| formula | symmetry | case | functional | remark | result |
|---|---|---|---|---|---|
| As$_2$S$_3$ | C2/m | neutral sulfur-site vacancy (site 3 of 3), As-rich limit, 30-atom supercell | PBE+D3(BJ) | - | formation energy 1.05 eV |
| Nb2Se3 | P21/m | (010) surface, 5.2 Å film | DFT-PBE | - | surface energy 0.67 J/m2 |
| Zr$_2$Hf$_2$TeS$_4$Se$_3$ | - | 2D sheet | DFT-PBEsol | - | work function 5.12 eV |
| zinc-blende BiIn(110) | - | 7.1 Å thin film | DFT (LDA) | doubtful | density of states within about 0.2 eV of the Fermi level 0.110 states/eV per atom |